Simulation summary

Ag–Sb pair (neutral atoms, isolated), state: lowest found, energy reference: free atoms by scalar-relativistic Hartree-Fock (remark: not checked against measurements) -> interaction energy at a separation of 1.4 Å 49.75 eV, interaction energy at a separation of 1.5 Å 32.49 eV, interaction energy at a separation of 1.6 Å 21.28 eV, interaction energy at a separation of 1.8 Å 9.072 eV, interaction energy at a separation of 2 Å 3.625 eV, interaction energy at a separation of 2.2 Å 1.151 eV
gaseous SiPhF3, name: trifluoro(phenyl)silane by ωB97X-D3(BJ) -> net atomic charge of silicon in the Hirshfeld scheme 0.58 e, Hirshfeld charge on the phenyl ligand -0.01 e, partial charge per F atom (Hirshfeld) -0.19 e
wurtzite GaN containing 25 at.% ytterbium relative to total cations, cell and ions relaxed to zero stress, single Ga36Yb12N48 SQS cell by r2SCAN+rVV10 -> effective coordination number of Ga 4.0, average length of bonds to Ga 1.962 angstrom, effective coordination number of Yb 4.0, average length of bonds to Yb 2.184 angstrom, effective coordination number of N 3.7, average length of bonds to N 1.994 angstrom
α-cristobalite SiO2(101) with 4.9 single silanols per nm², C atom (in C5H9N2, which has no bond to the surface; bonded to H and 2 N) of reacted 1,3-dimethylimidazol-2-ylidene (turned into C5H9N2 (with H from the slab, with no bond to the surface)), coverage 0.61 per nm² by HSE06 ΔSCF on r2SCAN+rVV10 geometries (remark: its lab check passed, but had no case like this; other products may be lower) -> C 1s BE (vs. E_vac of the adsorbate-free surface, one-point calibration to experiment) 293.14 eV
amorphous InGaZnO4 (cooled at 3 K/ps), O atom (neighbours Ga at 1.87 Å (which has 4 O), Zn at 2.12 Å (5 O), In at 2.19 Å (5 O), In at 2.33 Å (5 O); 2.49 Å from the defect) at interstitial H (charge -1; as H on metal; nearest metals In at 1.9 Å, In at 2.0 Å, Ga at 2.7 Å, Ga at 2.8 Å and Zn at 3.0 Å) by LAK ΔSCF on r2SCAN geometries (remark: not checked against measurements; a learned potential made the glass; usually not the lowest form at this charge; without the cell's charged background, about 0.2 eV higher per unit of positive charge) -> ΔE_B(O 1s) with respect to the pristine-film O average -0.17 eV
Si3N4/Si(001), N atom (bonded to 3 Si at 1.68 to 1.87 Å; 0.0 Å from the defect's centre; 0.7 Å into the Si from the interface) at an N dangling bond (backed by two Si) (charge +1; 0.7 Å into the Si from the interface) in a stack by r2SCAN ΔSCF on HSE06 geometries (remark: atoms' shifts narrowly missed their lab check; one small model of the interface) -> N 1s BE shift vs. the same atom without the defect -0.01 eV
gas-phase dissociative electron attachment e⁻ + MgH(NEtMe) → MgH⁻ + NEtMe by r2SCAN-D4//ωB97X-D3(BJ) (remark: not checked against measurements) -> 0 K thermochemical threshold energy 1.99 eV
surface-hydroxylated bixbyite In2O3(111) (3.4 × 10¹⁴ bridging OH/cm²) after HF uptake of 1.1 × 10¹⁴ cm⁻², removal of one surface atom as H2O(g), 1.78 nm² supercell by rev-vdW-DF2//r2SCAN+rVV10 (remark: not checked against measurements; a rebuilt layer, which a real surface needn't reach; an upper bound) -> minimum removal energy over the sites sampled, any ligands coming from the surface 1.24 eV
dissociative electron attachment to gas-phase BHBr2 yielding BHBr⁻ + Br by r2SCAN-D4//ωB97X-D3(BJ) (remark: not checked against measurements) -> 0 K thermochemical threshold energy 3.67 eV
the gas-phase dissociative electron attachment e⁻ + MoO2Cl(OH) → MoOCl(OH) + O⁻ by B2GP-PLYP-D3(BJ)//ωB97X-D3(BJ) (remark: not checked against measurements) -> 0 K thermochemical threshold energy 5.20 eV
zinc-blende GeSi (F-43m), interstitial Fe, ordered model, neutral, 2 unpaired electrons by HSE06 (partly with r2SCAN force constants) + T-matrix and Boltzmann transport (remark: the same calculation in r2SCAN missed its lab check; leaves out scattering by the defect's spin or reorientation; from a small supercell, whose images affect the defect strongly; the real, disordered material conducts heat much less well) -> lattice thermal conductivity (LTC) with 1 × 10^17 defects/cm^3 at T = 300 K 133 W/m-K, lattice thermal conductivity at 300 K for a defect concentration of 1 × 10¹⁸ cm⁻³ 131 W/m-K, lattice thermal conductivity at 300 K for a defect concentration of 1 × 10¹⁹ cm⁻³ 120 W/m-K, 300 K lattice thermal conductivity at a defect density of 1E20 cm-3 74.6 W/m-K, lattice part of the thermal conductivity at 300 K with 1 × 10²¹ defects per cm³ 29.1 W/m-K
gaseous GaBr3(thf)⁺, doublet, cation of: tribromo(tetrahydrofuran)gallium by ωB97X-D3(BJ) -> smallest gallium–bromine internuclear separation (central atom to ligand) 2.221 angstrom, longest Ga(center)–Br(ligand) distance 2.358 angstrom, interatomic distance d(Ga-O) 1.905 angstrom, smallest Br–Ga–Br bond angle 76 deg, largest ∠Br–Ga–Br 127 deg, smallest Br–Ga–O bond angle 106 deg